- GaAs [No. 216], in shear on (110) along [1-10], other stresses relaxed: r²SCAN shortest Ga-As distance (among the unstrained crystal's neighbours, at the highest stress) 2.49 Å, longest Ga-As distance (among the unstrained crystal's neighbours, at the highest stress) 2.52 Å